{"compound": "polar orthorhombic (Pca21) ZrO2 with Gd on 6.25% of the cation sites and compensating vacancies on 1.56% of the O sites", "system": "(001) film at -1% biaxial strain, one quasi-random Zr30Gd2O63 cell", "method": "r2SCAN+rVV10", "theoretical density [g/cc]": 6.206, "effective frequency of the polar lattice vibrations [1/cm]": 290}
{"compound": "magnesium-doped ZrO2 in the polar Pca2_1 phase, Mg on 3.12% of cation sites with compensating V_O on 1.56% of O sites", "system": "biaxially strained (-3%) (111) film, single Zr31MgO63 SQS, coherent polarization reversal, O-crossing path through Pbcm (cation planes traversed)", "method": "r2SCAN+rVV10", "transition-state cell volume normalized per cation site [Å³]": 32.26, "calculated band gap (at the transition state) [eV]": 3.9}
{"compound": "anatase TiO2 with 1 Y for Ti and 1 Sb for Ti in 8 formula units", "system": "lowest arrangement found, stress-free, space group Cm, the ideal anatase cell's axes a ≤ b, single domain at 0 K and fixed strain", "method": "DFT-LDA", "remark": "the same calculation in r2SCAN+rVV10 missed its lab check; functionals disagree on whether it's polar; the cell is polar, so this may be a frozen ferroelectric's response", "differential permittivity along b averaged over fields from −1 to +1 MV/cm": 65.2, "ΔP_b from 0 to 1 MV/cm (E ∥ b) [μC/cm²]": 5.69, "dielectric energy density at an applied field of 1 MV/cm in the b direction [J/cm³]": 2.47}
{"compound": "fluorinated α-Al2O3 (0001) surface with an F coverage of 15.3 nm⁻²", "system": "reaction Al(acac)2* + F* + Sn(acac)2(g) → Al(acac)3* + SnF(acac)(g) at a top Al atom (originally bonded to 3 O and 3 F), 1.37 nm² slab cell", "method": "HSE06-D3(BJ)//r2SCAN+rVV10", "remark": "not checked against measurements; a state may be metastable", "ΔE_rxn for the ligand-uptake step [eV]": 0.46}
{"compound": "the intrinsic stacking fault on (111) in a random zinc-blende GaAs0.75Sb0.25 alloy", "system": "without segregation", "method": "r2SCAN meta-GGA", "increase in separation across the fault, along the fault normal [Å]": 0.034}
{"compound": "amorphous InGaZnO4 of low density (5.53 g/cm³)", "system": "Zn atom (bonded to 5 O; 2.48 Å from the defect) at interstitial H (charge -1; as a hydroxyl; nearest metals Ga at 2.4 Å, Zn at 2.5 Å, In at 3.1 Å, Ga at 3.4 Å and Zn at 3.6 Å)", "method": "LAK on r2SCAN geometries", "remark": "such values missed their lab check; a learned potential made the glass; metals trap two of the electrons, and in HSE06 such forms are almost never as stable as charge +1; includes a lasting rearrangement of the glass", "⁶⁷Zn quadrupole coupling C_Q (eQV_zz/h) [MHz]": -17.7}
{"compound": "the gas-phase dissociation SiH3(OAc) → SiH3 + OAc", "method": "B2GP-PLYP-D3(BJ)//ωB97X-D3(BJ)", "remark": "not checked against measurements", "dissociation energy at 0 K [eV]": 4.83}
{"compound": "clean Ru(0001)", "system": "reaction [C4H9S]* + Hf(NMe2)4 → NMe2* + [C4H9S]Hf(NMe2)3 (Hf(NMe2)4 = tetrakis(dimethylamido)hafnium) at a full inhibitor layer of butanethiol (bound by BuSH → C4H9S* + ½ H2; 5.7 per nm²), in-plane cell area 1.57 nm²", "method": "optB88-vdW//r2SCAN+rVV10", "remark": "not checked against measurements; a surface atom is drawn up, over an unknown barrier; an inhibitor lifts off the surface, over an unknown barrier; from a constrained structure, not a true saddle", "energy of the transition state with respect to the separated reactants [eV]": 4.42, "surface reaction barrier starting from the adsorbed state [eV]": 5.18}
{"compound": "anatase TiO2", "space_group": "I41/amd", "system": "Fe on Ti's site, charge 0, spin 2, about D2d symmetry, nucleus: Ti with 6 O at 1.89 to 2.01 Å, 3.78 Å from the atom with the most spin, mean of 4 alike", "method": "HSE06 hybrid DFT", "remark": "hardly checked against measurements for such a metal", "⁴⁷Ti hyperfine matrix eigenvalue with the smallest absolute value [MHz]": -0.21, "intermediate-magnitude principal value of the ⁴⁷Ti hyperfine tensor [MHz]": -0.31, "largest-magnitude principal value of the ⁴⁷Ti hyperfine tensor [MHz]": -0.74, "core-polarization contribution to the ⁴⁷Ti isotropic hyperfine coupling [MHz]": 0.21}
{"compound": "a-In–Ga–Zn–O with cation ratio In:Ga:Zn = 1:1:2", "system": "O atom (neighbours Ga at 1.80 Å (which has 4 O), Zn at 1.87 Å (4 O), In at 2.14 Å (6 O)), defect-free, melt-quenched sample 4, broadened by 1 eV, energy scale aligned to the experimental peak of ZnO", "method": "LAK with a full core hole on r2SCAN geometries", "remark": "such values missed their lab check; a learned potential made the glass", "O K-edge absorption threshold (taken at a cross-section of 0.25 Mb) [eV]": 532.17, "O K-edge absorption centroid position in the 528–548 eV window [eV]": 538.54, "O K-edge XANES peak energy (peak 1 of 4) [eV]": 534.5, "O K-edge NEXAFS peak energy (2nd peak out of 4) [eV]": 537.8, "position of the 3rd of 4 oxygen K-edge X-ray absorption peaks [eV]": 539.6, "O K-edge XANES peak energy (peak 4 of 4) [eV]": 543.6}
{"compound": "surface reaction acac(ads) → CH3C(O)CHC(CH2)O(ads) + H(ads) on Rh(211)", "system": "acac: acetylacetonate", "method": "harmonic transition-state theory on rev-vdW-DF2", "remark": "this method missed its lab check on barriers", "log10 of the forward rate coefficient in s⁻¹ at 200 °C": 7.7, "log10 of the forward rate coefficient in s⁻¹ at 300 °C": 8.5, "log10 of the forward rate coefficient in s⁻¹ at 400 °C": 9.0, "log10 of the backward rate constant in site⁻¹ s⁻¹ at 300 °C and unit coverages": 6.4}
{"compound": "hydrogen-terminated Si(111) surface", "system": "reaction GaCl3(g) + H* → GaCl2* + HCl(g) (exchange with a surface group; the two bonds swap partners) at a surface Si atom, in-plane supercell area 1.15 nm²", "method": "transition-state theory on rev-vdW-DF2//r2SCAN+rVV10", "remark": "not checked against measurements", "log10 of the rate coefficient in s⁻¹ for crossing the barrier out of the adsorbed state at 800 °C": 7.3, "log10 of the rate coefficient in s⁻¹ for crossing the barrier out of the adsorbed state at 1000 °C": 8.2}
{"compound": "an isolated pair of neutral Ge and Ba atoms", "system": "lowest electronic state found, classical scattering by the repulsive part of the potential, by centre-of-mass energy", "method": "scalar-relativistic CCSD(T)", "remark": "not checked against measurements", "momentum transfer cross-section σ_mt at a collision energy of 100 eV [Å²]": 5.14, "momentum transfer cross-section σ_mt at a collision energy of 300 eV [Å²]": 3.14, "momentum transfer cross-section σ_mt at a collision energy of 1000 eV [Å²]": 1.73, "momentum transfer cross-section σ_mt at a collision energy of 3000 eV [Å²]": 0.903}
{"compound": "F on O's site in amorphous In-Zn oxide (In:Zn = 1:2)", "system": "mean over sites", "method": "DD-PBE0", "remark": "a learned potential made the glass; not checked against measurements; some sites trap no further electrons; some of its traps are shallow in r2SCAN, and may ionise in a larger cell", "E_c − ε(+1/-1) [eV]": -0.68}
{"compound": "gaseous InO(OH)⁻", "system": "doublet, anion of: hydroxooxoindium", "method": "ωB97X-D3(BJ)", "ZPVE [eV]": 0.365}
{"compound": "orthorhombic NiAl3", "space_group": "Pnma", "system": "Ni interstitial, most stable open-site configuration found, dumbbells excluded", "method": "r2SCAN meta-GGA", "relaxation volume in a 128-site supercell [Å³]": 8.8}
{"compound": "wurtzite AlN with Zn on 8.33% of the cation sites and Ti on 8.33% of the cation sites", "system": "(0001) film at -3% biaxial strain, one quasi-random Al40Zn4Ti4N48 cell, single domain", "method": "r2SCAN+rVV10", "remark": "not checked against measurements", "elastic tensor component C11 [GPa]": 422, "elastic tensor component C12 [GPa]": 185, "elastic tensor component C13 [GPa]": 124, "elastic tensor component C33 [GPa]": 417, "elastic tensor component C44 [GPa]": 95}
{"compound": "reaction MoBr4(g) + 1/2 Si2H6(g) → Mo(s) + SiBr4(g) + 3/2 H2(g)", "method": "rev-vdW-DF2", "remark": "this method missed its lab check, putting depositions too far uphill", "reaction energy without zero-point or thermal corrections [eV]": -2.23, "free energy change of the reaction at 200 °C, 1 bar of each gas [eV]": -2.54, "free energy change of the reaction at 300 °C, 1 bar of each gas [eV]": -2.59, "free energy change of the reaction at 400 °C, 1 bar of each gas [eV]": -2.65}
{"compound": "cubic ZnCu2Zr", "space_group": "Fm-3m", "method": "PBEsol + Boltzmann transport with electron-phonon scattering", "remark": "the same calculation in r2SCAN missed its lab check on Hall coefficients for a constant mean free path; the phonons aren't converged", "low-field ordinary Hall constant at 295 K (positive if hole-like) [×10⁻¹⁰ m³/C]": 1.14, "Hall mobility limited by electron-phonon scattering at T = 295 K [cm² V⁻¹ s⁻¹]": 5.6}
{"compound": "decomposition CH4* → CH3* + H* over Al-terminated γ-TiAl(110)", "method": "rev-vdW-DF2", "length of the breaking C-H bond in the transition state [Å]": 1.51, "transition-state imaginary-mode wavenumber with immobile slab atoms, sign dropped [1/cm]": 1366, "net QTAIM charge on the adsorbate in the transition state [e]": -0.71, "change in forward activation energy on including zero-point energy [eV]": -0.15}
{"compound": "orthorhombic TiSi2", "space_group": "Cmcm", "system": "bound H–vacancy pair, with the vacancy on the Si site,, lowest-energy Si site", "method": "PBEsol on rescaled r2SCAN geometries", "remark": "not checked against measurements", "log₁₀ c_v for 50% H trapping at 100 °C (c_v in vacancies per host atom)": -15.6, "log₁₀ c_v for 50% H trapping at 400 °C (c_v in vacancies per host atom)": -8.8, "log₁₀ c_v for 50% H trapping at 800 °C (c_v in vacancies per host atom)": -5.6}
{"compound": "single gallium atom on free-standing graphene with a divacancy whose 4 rim carbons each carry one H", "system": "at its adsorption site", "method": "r2SCAN+rVV10", "remark": "this method missed its lab check", "atom–sheet distance, measured from the sheet's mid-plane [Å]": 2.05}
{"compound": "OH-terminated α-quartz SiO2(0001) (geminal silanols, 9.7 OH/nm²)", "system": "etch step (*O)2SiF2 + PF3(g) → (*O)SiF3 + *OPF2 (PF3 breaking the Si-O back bond), A_cell = 1.44 nm²", "method": "HSE06-D3(BJ)//r2SCAN+rVV10", "remark": "not checked against measurements", "reactant adsorption energy (negative if bound) [eV]": -0.22, "product energy relative to the separated reactants [eV]": 1.80, "ΔE_r for the best of the sites examined (separated reactants to product) [eV]": 1.22}
{"compound": "gaseous TeO2F2", "system": "name: difluorodioxotellurium", "method": "B2GP-PLYP-D3(BJ)//ωB97X-D3(BJ)", "remark": "not checked against measurements", "vertical ionization energy [eV]": 12.87, "adiabatic ionization energy (AIE) [eV]": 12.22, "vertical electron affinity (VEA) [eV]": 2.01, "vertical detachment energy of the anion [eV]": 4.81}
{"compound": "ZrBe2", "space_group": "P6/mmm", "system": "r2SCAN structure", "method": "LAK", "remark": "the lattice has imaginary phonons at 295 K in one or more functionals", "Sharvin conductance per unit area through the (0001) plane [×10¹⁵ S/m²]": 0.925, "Sharvin conductance per unit area through the (10-10) plane [×10¹⁵ S/m²]": 0.666, "Sharvin conductance per unit area through the (11-20) plane [×10¹⁵ S/m²]": 0.680, "Sharvin conductance per unit area through the (10-11) plane [×10¹⁵ S/m²]": 0.841}
{"compound": "free-standing (101)-oriented film of polar orthorhombic HfO2 (Pmn21, 5 cation layers thick)", "system": "indexed with a = 3.4 Å, b = 5.1 Å, c = 3.8 Å, no adsorbates, positive and negative faces defined by the polarization of the unrelaxed slab", "method": "HSE06 on r2SCAN+rVV10 geometries", "remark": "not checked against measurements; the film left that phase as it relaxed, and what it became depends on the search; the k-mesh can miss a band edge", "ionization potential E_vac − E_VBM at the positively polarized surface [eV]": 8.19, "ionization energy of the negative polar surface [eV]": 8.23, "electron affinity E_vac − E_C on the side with positive bound polarization charge [eV]": 2.88, "χ (P⁻ surface) [eV]": 2.92, "calculated band gap (counting any surface states) [eV]": 5.3}
{"compound": "atomic Cl adsorbed on Al/Sc-terminated Al3Sc(111) precovered with 8.6 Cl per nm²", "system": "slab cell with a surface area of 1.16 nm²", "method": "r2SCAN+rVV10//rev-vdW-DF2", "remark": "the same calculation in rev-vdW-DF2 missed its lab check on clean surfaces", "surface binding energy of the adsorbate, E_b (negative if bound) [eV]": -3.70, "change in E_ads with respect to the pristine surface (positive = less strongly bound) [eV]": 0.37}
{"compound": "NH2⁻ + W(NH2) fragmentation channel of gas-phase W(NH2)2⁻", "method": "ωB97M-V//ωB97X-D3(BJ)", "remark": "not checked against measurements; a ground state's spin is unsure", "energy of dissociation at 0 K [eV]": 4.00}
{"compound": "an adatom of S on the Se face on free-standing monolayer WSSe (Janus 2H)", "method": "HSE06 hybrid DFT", "equilibrium charge state at midgap [e]": 0.00, "lone stable charge state [e]": 0.00}
{"compound": "the gas-phase dissociation CH3CCl3⁻ (in loosely held pieces) → CH3CCl2⁻ + Cl", "system": "parent molecule: 1,1,1-trichloroethane", "method": "ωB97M-V//ωB97X-D3(BJ)", "remark": "not checked against measurements", "energy of dissociation at 0 K [eV]": 2.73}
{"compound": "reactant complex of the gas-phase oxidative addition Ru(acac)2(CO) + HCl → RuH(acac)2Cl(CO)", "system": "singlet; acac: acetylacetonate", "method": "PBE0-D3(BJ)//ωB97X-D3(BJ)", "remark": "not checked against measurements", "enthalpy relative to the separated reactants at 298 K [kJ mol⁻¹]": -32.9}
{"compound": "tetragonal (P42/nmc) Hf0.5Zr0.5O2 with Er on 6.25% of the cation sites and compensating vacancies on 1.56% of the O sites", "system": "clamped to the polar phase's (001) plane at 0% biaxial strain, in its own lowest orientation, one quasi-random Hf15Zr15Er2O63 cell", "method": "r2SCAN+rVV10", "remark": "the tetragonal cell is distorted, and is tetragonal only on average", "theoretical density [g/cc]": 8.262, "effective frequency of the polar lattice vibrations [1/cm]": 216}